compound & system & functional & remark & result \\
\hline
reaction Cu(hfac)2* → Cu(CF3C(O)CC(CF3)O)(hfac)* + H* on Al-terminated θ-CuAl2(001) precovered with 2.7 C2H5 per nm² & 1.83 nm² cell, hfac: hexafluoroacetylacetonate & r2SCAN+rVV10//rev-vdW-DF2 & the same calculation in rev-vdW-DF2 missed its lab check on clean surfaces' barriers; the surface itself rearranges; a lower path, on which other bonds change too, may exist; further bonds break past the saddle & energy of the activated complex relative to the reactant in the gas phase -3.33 eV \\
reaction Rh(acac)(cod)* → Rh(cyclo[CH2CH2CHCHCH2CHCHCH])(acac)* + H* on Rh(111) precovered with 23.5 B per nm² & 1.57 nm² cell, acac: acetylacetonate, cod: 1,5-cyclooctadiene & RPBE//rev-vdW-DF2 & the layer has a lower arrangement that the search missed; the surface itself rearranges; the search may have missed a lower arrangement of the layer & energy of the activated complex relative to the reactant in the gas phase 1.81 eV \\
RuCl4* → RuCl3* + Cl* on Ru(0001) already carrying 4.9 × 10¹⁴ C2H5/cm² & in-plane cell area 1.02 nm² & rev-vdW-DF2 & this method missed its lab check on clean surfaces' barriers; the layer has a lower arrangement that the search missed; the barrier may be too high, as the path starts above the reactants' lowest state; the layer rearranges into a higher form than its reference, and a lower one may exist; the search may have missed a lower arrangement of the layer; any barrier to entering the layer is left out & energy of the activated complex relative to the reactant in the gas phase -3.36 eV \\
the reaction Ta(CH3)3Cl2* → Ta(CH3)2Cl2* + CH3* on Si-terminated TaSi2(10-12) precovered with 17.7 Ta per nm² & 1.53 nm² cell & rev-vdW-DF2 & this method missed its lab check on clean surfaces' barriers; the layer has a lower arrangement that the search missed; the surface itself rearranges; the saddle is mainly another motion than the bond's breaking & energy of the activated complex relative to the reactant in the gas phase -4.76 eV; transition-state energy relative to that on the clean surface, both referenced to the gas phase -3.81 eV \\
MoOCl$_{4}$* → MoOCl$_{3}$* + Cl* on Mo(321) precovered with 10.8 H/nm² & surface cell area 1.11 nm² & RPBE//rev-vdW-DF2 & any barrier to entering the layer is left out; the top lies below the separated reactants or products & energy of the activated complex relative to the reactant in the gas phase -2.68 eV \\
reaction Ru(Me-amd)2(CO)2* → Ru(Me-amd)(CO)2* + Me-amd* on Al-terminated RuAl(100) precovered with 1.9 Me-amd per nm² & 1.61 nm² cell, Me-amd: N,N'-dimethylacetamidinate & RPBE//rev-vdW-DF2 & any barrier to entering the layer is left out; DFT didn't follow the whole path & energy of the activated complex relative to the reactant in the gas phase 1.85 eV \\
the reaction SiH2I2* → SiH2I* + I* on Si-terminated NbSi2(10-12) precovered with 7.8 CH3 per nm² & 1.53 nm² cell & rev-vdW-DF2 & this method missed its lab check on clean surfaces' barriers; the saddle has no imaginary mode on a rigid slab; the surface itself rearranges; the layer rearranges into a higher form than its reference, and a lower one may exist; may include a further rebuilding of the surface; any barrier to entering the layer is left out; an earlier saddle may be higher & energy of the activated complex relative to the reactant in the gas phase 0.46 eV \\
reaction Ni(iPr-dad)2* → Ni(CH3CH(CH3)NCHCHNC(CH3)CH3)(iPr-dad)* + H* on Ni/Si-terminated NiSi(111) precovered with 2.6 Si per nm² & 1.54 nm² cell, iPr-dad: 1,4-diisopropyl-1,4-diazabutadiene & RPBE//rev-vdW-DF2 & DFT didn't follow the whole path & energy of the activated complex relative to the reactant in the gas phase 1.33 eV \\
the reaction SiH2I2* → SiHI2* + H* on Si-terminated C54-TiSi2(111) precovered with 8.8 Br per nm² & 1.36 nm² cell & r2SCAN+rVV10//rev-vdW-DF2 & the same calculation in rev-vdW-DF2 missed its lab check on clean surfaces' barriers; the layer has a lower arrangement that the search missed; the barrier may be too high, as the path starts above the reactants' lowest state; the surface itself rearranges; counts from the reactant's rearranged layer; the top may be too high, as its layer is in a higher form than the reactant's; the search may have missed a lower arrangement of the layer; may include a further rebuilding of the surface; the layer is metastable & energy of the activated complex relative to the reactant in the gas phase 1.79 eV \\
reaction Ni(tmeda)Cl2* → NiCl2* + tmeda* on Al/Ni-terminated NiAl(110) precovered with 3.0 CH3CH(CH2)CH3 per nm² & 1.64 nm² cell, tmeda: tetramethylethylenediamine & r2SCAN+rVV10//rev-vdW-DF2 & the same calculation in rev-vdW-DF2 missed its lab check on clean surfaces' barriers; the path may rise further; any barrier to entering the layer is left out; only an estimate, as no saddle converged; may be bound too weakly, as this method favours another spin & energy of the activated complex relative to the reactant in the gas phase -0.49 eV \\
the reaction SiH3Cl* → SiH2Cl* + H* on Si-terminated MnP-type RhSi(011) (axes b < a < c) precovered with 10.1 F per nm² & 1.58 nm² cell & RPBE//rev-vdW-DF2 & the layer has a lower arrangement that the search missed; the saddle has no imaginary mode on a rigid slab; the surface itself rearranges; counts from the reactant's rearranged layer; may include a further rebuilding of the surface; any barrier to entering the layer is left out; the saddle is mainly another motion than the bond's breaking & energy of the activated complex relative to the reactant in the gas phase 0.59 eV \\
IrCl3* → IrCl2* + Cl* on Ir(111) already carrying 15.5 × 10¹⁴ Zn adatoms/cm² & in-plane cell area 1.03 nm² & rev-vdW-DF2 & this method missed its lab check on clean surfaces' barriers & energy of the activated complex relative to the reactant in the gas phase -3.61 eV; transition-state energy relative to that on the clean surface, both referenced to the gas phase 0.73 eV \\
the reaction Mo(C6H6)2* → Mo(C6H6)* + C6H6* on Si-terminated tetragonal MoSi2(112) precovered with 1.2 C6H6 per nm² & 1.65 nm² cell & optB88-vdW//rev-vdW-DF2 & the same calculation in rev-vdW-DF2 missed its lab check on clean surfaces' barriers; the path may rise further; any barrier to entering the layer is left out; only an estimate, as no saddle converged & energy of the activated complex relative to the reactant in the gas phase -1.16 eV \\